Formula; System; Method; Remark; Net Ir growth per cycle (300 °C) [atoms/nm²]; Net Ir growth per cycle (400 °C) [atoms/nm²]
thermal (plasma-free) ALD of Ir on Ir(211), Ir(CH2CHCH2)(CO)3 + HCOOH chemistry; doses: 10 Pa for 2 s then 100 Pa for 10 s, with 5 s purges; a mean-field microkinetic model on optB88-vdW//rev-vdW-DF2 (worse than guessing on published processes); "this model missed its lab check; every site acts as a step edge in the model; the precursor already loosens a ligand as it lands; the model has no sink for the precursor's carbon, so any that stays limits growth; unlimited, CVD-like growth from an endless supply of gas, with solid C favoured"; 88; 280